DFT results

Si dangling bond (back-bonded to two Ge and one Si) near the HfO<sub>2</sub>/SiO<sub>2</sub>/Si<sub>0.75</sub>Ge<sub>0.25</sub>(001) interface with Si<sub>0.75</sub>Ge<sub>0.25</sub> strained to Si, 0.6 Å into the Si0.75Ge0.25 from interface 4, the lower (001) face of Si0.75Ge0.25 against SiO2, total charge 0, reaction: Si-H + NH3 → Si-NH2 + H2 / r2SCAN+rVV10 (remark: one path at one site in one model; the bonds that change differ from those named; an end point may not be fully relaxed; the path dips below its end; not checked against measurements) / relative energy of the final state (zero = neutral passivated site alone + NH<sub>3</sub> gas): 0.41 eV
SiO<sub>2</sub> on Si(001), Si dangling bond (backed by three Si, a model of the Pb1 centre) near the interface, 0.6 Å into the Si from interface 2, total charge 0, reaction: Si-H + NH3 → Si-NH2 + H2 / HSE06 (remark: one path at one site in one model; an end point may not be fully relaxed; not checked against measurements) / relative energy of the final state (zero = neutral passivated site alone + NH<sub>3</sub> gas): 0.44 eV